Computed values

- ZnTa2N4 (space group Fd-3m), neutral Ta vacancy, 28-atom cell: mBEEF (remark: doubtful: the moment doesn't fit the electron count, so bands are partly filled on this k-mesh) calculated HOMO-LUMO gap 0.000 eV
- ordered In0.125Al0.875As (space group Pmm2), neutral As vacancy (site 2 of 6), 32-atom cell: LMBJ calculated HOMO-LUMO gap 0.000 eV
- CaWO4 (space group C2/c), Mn substituting for W, 1 in 4: HSE06 hybrid DFT calculated HOMO-LUMO gap 2.198 eV, total magnetization of the cell 1 Bohr magnetons, highest spin magnetic moment among all atomic sites 0.966 Bohr magnetons
- ferroelectric LiTaO3, Ga dopant on a Ta site, 12.5% Ga: SOGGA11-X calculated HOMO-LUMO gap 3.319 eV, total magnetization of the cell 2 Bohr magnetons, highest spin magnetic moment among all atomic sites 0.546 Bohr magnetons